DFT results

Q: What does HSE06 give for triclinic SnCd$_2$Se$_4$ (P1)?
A: The theoretical least direct gap is 1.50 eV.

Q: What does r²SCAN give for tetragonal Co$_4$La$_2$Ba$_2$O$_{11}$ (P4/mmm) (remark: the magnetic order is undecided)?
A: The net magnetic moment is 0.21 μB per atom.

Q: What does r²SCAN+U give for monoclinic VPdF$_6$ (P2/m)?
A: The density is 3.73 g/cm³ and the energy above competing phases is 82 meV/atom.

Q: What does r²SCAN give for RhO(OH) (P212121)?
A: The theoretical band gap is 1.36 eV.